We ran r2SCAN+rVV10 on PbCN$_2$ (P2$_1$/m) and found that its sliding energy barrier is 2.53 meV/Å² and its sliding energy barrier (higher value if there are two interlayer gaps) is 2.53 meV/Å². We ran vdW-DF3-opt2 on CaF (P4/nmm) and found that its sliding energy barrier is 12.72 meV/Å² and its sliding energy barrier (higher value if there are two interlayer gaps) is 12.72 meV/Å². We ran vdW-DF3-opt2 on TiP2O6F2 (P-3m1) and found that its sliding energy barrier is 8.94 meV/Å² and its sliding energy barrier (higher value if there are two interlayer gaps) is 8.94 meV/Å². When PdO$_2$ (P-3m1) is calculated with r2SCAN+rVV10, the sliding energy barrier is 3.52 meV/Å² and the sliding energy barrier (higher value if there are two interlayer gaps) is 3.52 meV/Å².